Calculated properties

Within DFT-PBE, rhombohedral SnSi₄Ge₅ (space group R3m, rhombohedral) is found to have a lattice parameter along the a axis of 4.042 angstrom, a cell parameter along the c axis of 49.64 angstrom, a mass density of 4.215 g cm⁻³, a mean nearest-neighbour distance of 2.441 angstrom, a minimum first-shell coordination distance d_min of Sn of 2.572 angstrom and a distance from Sn to its farthest first-shell neighbor of 2.676 angstrom. Within DFT (LDA), tetragonal TiWZn₆ (space group P4/mmm, tetragonal) is found to have a cell volume per atom of 13.6 Å^3/atom. Within DFT-PBE, tetragonal Li₂AgSn₂ (space group I4₁/amd, tetragonal) is found to have a heat of formation of -0.30 eV atom⁻¹. Within DFT (r2SCAN), triclinic SnGeS₃Se (space group P1, triclinic) (under biaxial strain of -1.5% in the (001) plane) is found to have a distance from Se to its farthest first-shell neighbor of 2.538 angstrom and a strain component in the direction normal to (001) of 1.742 %. orthorhombic TaMoSn₂S₈ (space group Pmm2, orthorhombic) (under biaxial strain of +1% in the (010) plane) was studied in r²SCAN+D3(BJ), where its calculated band gap E_g equals 0.00 eV. Within HSE06@PBE, hexagonal NaSnN (space group P6₃mc, hexagonal) (uniaxial ε_[0001] = -3%, ε_⊥ = 0) is found to have a calculated band gap E_g of 1.88 eV. trigonal In₃Al₃PAs₅ (space group P3m1, trigonal) (under biaxial strain of -1.5% in the (0001) plane) was studied in HSE06@PBE, where its calculated band gap E_g equals 1.37 eV. Within DFT-PBE, an atomically thin sheet of Sb₂STe₂ (biaxial in-plane strain ε = -2.4%) is found to have a harmonic mean of the directional hole effective masses of 0.737 m₀, a total energy per atom referenced to zero strain of 5.323 meV/atom and an average in-plane stress (tensile positive) of -1.176 N/m.